Computed values

When Zr4Al2CN in P-31m is calculated with DFT-PBE (remark: doubtful: it includes the strain energy of another functional's geometry), the formation enthalpy is -0.98 eV/atom.
We ran PET-OMAD-S (machine-learned potential) on PtCu3Al8 in C222 and found that its formation enthalpy is -0.31 eV/atom.
We ran DFT-PBEsol on NaYS2 in R-3m and found that its formation enthalpy is -1.91 eV/atom.
We ran MACE-MPA-0 (machine-learned potential) on CsAuBr2Cl in Cm and found that its formation enthalpy is -1.09 eV/atom.
We ran DFT-r2SCAN on Ta2S5 in C2/m and found that its formation enthalpy is -0.82 eV/atom.
We ran DFT-r2SCAN on monoclinic Li$_{2}$NiCuO$_{4}$ in P2/m, #10 (remark: doubtful: it includes the strain energy of another functional's geometry) and found that its formation enthalpy is -1.42 eV/atom.
When half-Heusler HfCoBi in F-43m is calculated with DFT-PBEsol, the formation enthalpy is -0.42 eV/atom.
We ran PET-OMat-S (machine-learned potential) on monoclinic HgMnSSe in Cm, #8 (remark: doubtful) and found that its formation enthalpy is -0.29 eV/atom.
When monoclinic TaVSe$_{5}$ in C2/m, #12 is calculated with LAK (remark: doubtful: it includes the strain energy of another functional's geometry), the formation enthalpy is -0.41 eV/atom.
We ran PBE+U on monoclinic Gd$_{3}$In$_{2}$Cu$_{5}$Se$_{8}$ in Cm, #8 and found that its formation enthalpy is -1.09 eV/atom.
When rhombohedral KVSe$_{2}$ in R3m, #160 is calculated with DFT-PBEsol, the formation enthalpy is -0.87 eV/atom.
When tetragonal GaInNSb in P4/mmm, #123 is calculated with DFT (LDA), the formation enthalpy is 0.55 eV/atom.
When RbYMo2O6 in P4/mmm is calculated with DFT-PBEsol (remark: doubtful: it includes the strain energy of another functional's geometry), the formation enthalpy is -2.30 eV/atom.
We ran r2SCAN+rVV10 on tetragonal Cs$_{2}$Pb$_{2}$Cl$_{3}$I$_{3}$ in P-4m2, #115 and found that its formation enthalpy is -1.55 eV/atom.
We ran DFT-r2SCAN on orthorhombic Fe$_{3}$CoPt$_{3}$Ni$_{5}$ in Pmmm, #47 (remark: doubtful: it includes the strain energy of another functional's geometry) and found that its formation enthalpy is -0.20 eV/atom.
When orthorhombic TaIrO$_{4}$ in Pmn2$_{1}$, #31 is calculated with DFT-PBE (remark: doubtful: it includes the strain energy of another functional's geometry), the formation enthalpy is -1.75 eV/atom.
When cubic Ba$_{2}$ZrSnO$_{6}$ in Fm-3m, #225 is calculated with SCAN, the formation enthalpy is -3.14 eV/atom.
When tetragonal Ti$_{6}$InAlC$_{2}$ in P4/mmm, #123 is calculated with DFT-PBE (remark: doubtful: it includes the strain energy of another functional's geometry), the formation enthalpy is -0.60 eV/atom.
We ran r2SCAN+rVV10 on hexagonal PbZnS$_{2}$ in P-6m2, #187 (remark: doubtful: it includes the strain energy of another functional's geometry) and found that its formation enthalpy is -0.58 eV/atom.
We ran DFT-PBE on TiGaO3 in R3c (remark: doubtful: it includes the strain energy of another functional's geometry) and found that its formation enthalpy is -2.35 eV/atom.
Experimentally, SnTe (NaCl structure (B1), Fm-3m) has a formation enthalpy of -61.2 kJ/mol (298 K). We ran DFT-r2SCAN on orthorhombic stannous telluride in Cmcm, #63 (remark: doubtful: it includes the strain energy of another functional's geometry) and found that its formation enthalpy is -0.23 eV/atom.
We ran PW91 on orthorhombic BaSnZr$_{2}$O$_{6}$ in Pmm2, #25 and found that its formation enthalpy is -3.07 eV/atom.
We ran PBE+rVV10L on monoclinic Sc$_{4}$PtZn in C2/m, #12 (remark: doubtful: it includes the strain energy of another functional's geometry) and found that its formation enthalpy is -0.47 eV/atom.
When tetragonal MgFe$_{3}$Cr$_{8}$O$_{16}$ in P-4m2, #115 is calculated with PBE+U, the formation enthalpy is -2.29 eV/atom.
When Ge3Sn in P-4m2 is calculated with DFT-PBEsol, the formation enthalpy is 0.04 eV/atom.
When rhombohedral GeSc$_{2}$S$_{2}$Te$_{2}$ in R3m, #160 is calculated with PET-OMat-S (machine-learned potential) (remark: doubtful: it includes the strain energy of another functional's geometry), the formation enthalpy is -0.50 eV/atom.
We ran DFT-r2SCAN on monoclinic Cs$_{2}$InCuO$_{2}$ in C2/m, #12 and found that its formation enthalpy is -0.87 eV/atom.
We ran DFT-PBEsol on cubic CdTe$_{2}$ in Pa-3, #205 and found that its formation enthalpy is -0.18 eV/atom.
We ran MACE-MPA-0 (machine-learned potential) on ZrMoN2 in P-3m1 and found that its formation enthalpy is -0.74 eV/atom.
We ran DFT-PBE on Ti2NbCN2 in P3m1 and found that its formation enthalpy is -1.31 eV/atom.
We ran PET-OMAD-S (machine-learned potential) on trigonal HfTa$_{5}$C$_{6}$ in P-3m1, #164 and found that its formation enthalpy is -0.76 eV/atom.
When rhombohedral Pd$_{4}$Se$_{3}$S$_{5}$ in R3, #146 is calculated with DFT-r2SCAN, the formation enthalpy is -0.27 eV/atom.